Computed values

compound & space group & case & method & remark & result \\
\hline
NiGaAlO4 & Imma & Sn substituting for Ga, 1 in 4 & PBEsol & not the ground state; doubtful: the moment doesn't fit the electron count, so bands are partly filled on this k-mesh & net spin magnetic moment per cell 7.25 Bohr magnetons; maximum spin magnetic moment on a single atom 1.511 Bohr magnetons \\
ZrS$_{2}$I$_{2}$ & P$\bar{1}$, #2 & - & HSE06+D3 & - & lattice parameter along the a axis 7.172 Å; cell length b 7.188 Å; c-axis lattice parameter 8.042 Å; density ρ 4.280 g/cm³; nearest-neighbor distance averaged over all atoms 2.509 Å; avg. NN distance (S) 2.039 Å \\
SrAcFeO$_{4}$ & I4mm, #107 & $\mathrm{H_{i}}^{0}$ defect, 35-atom cell & HSE06 & - & net spin magnetic moment per cell 24 Bohr magnetons; maximum spin magnetic moment on a single atom 4.042 Bohr magnetons \\
H$_{2}$CoO$_{2}$ & P$\bar{3}$m1, #164 & freestanding sheet, 3 layers & rev-vdW-DF2 & - & cleavage energy 0.55 J/m^2 \\
TiTa$_{5}$Pt$_{2}$ & P$\bar{4}$m2, #115 & $\mathrm{Ta_{Ti}}^{0}$ defect, 32-atom cell & r2SCAN & - & N(E) within ~0.4 eV of E$_{F}$ 0.826 states/eV per atom \\
Nb4Pt5Sn5 & P1 & Ni substituting for Pt (7-fold site), 1 in 10 & PBEsol & - & ΔE$_{sub}$ 0.73 eV \\
WTi$_{2}$VO$_{8}$ & Cmmm, #65 & - & r2SCAN+D3(BJ) & not the ground state & formation energy per atom -2.88 eV per atom \\
BaP$_{10}$ & Cmc2$_{1}$, #36 & $\mathrm{Pb_{P}}$ defect (site 6 of 8), 1 in 60 & PBEsol & - & theoretical largest eigenvalue gap in the neighborhood of the Fermi level 0.498 eV; theoretical energy separation between the highest filled and lowest empty states 0.000 eV \\